DFT results

Formula & Space group & Method & Remark & Average volume per atom [Å³ per atom] \\
\hline
calcium cobalt copper oxide (Ca$_{2}$Co$_{2}$CuO$_{5}$) & Amm2 & PBEsol & doubtful & 11.3 \\
RbCsBr$_{2}$F$_{2}$ & Cmcm & PBEsol & - & 28.2 \\
intermetallic IrCo$_{7}$Ni$_{2}$ & C2/m & PET-OMat-S (machine-learned potential) & - & 11.3 \\
Na4Ag2SbBi & Amm2 & r2SCAN & - & 26.8 \\
TiGeTe4 & Cmc21 & r2SCAN+D3(BJ) & - & 28.1 \\
NiPdPt2Bi4 & P2/m & r2SCAN & - & 22.1 \\
RbCO & Fmmm & r2SCAN & - & 18.5 \\
Sr2RhZn & R3m & MACE-MPA-0 (machine-learned potential) & - & 32.9 \\
InAl2PSb2 & P3m1 & r2SCAN & - & 28.1 \\
ScSbS$_{2}$ & C2/c & HSEsol & - & 23.0 \\
yttrium scandium sulfide (YSc$_{5}$S$_{6}$) & C2/m & PBEsol & - & 17.6 \\
barium lead chromium oxide (BaPbCr$_{2}$O$_{8}$) & I$\bar{4}$ & PBEsol & - & 14.6 \\